GeSi2C2Sn (space group I-4m2) by DFT-LDA -> lowest optical phonon at the zone centre (negative if imaginary) 119.4 cm⁻¹
cubic NbV3C4 (space group Pm-3m) by RPA@r2SCAN (remark: doubtful: it includes the strain energy of another functional's geometry) -> energy of formation -0.46 eV/atom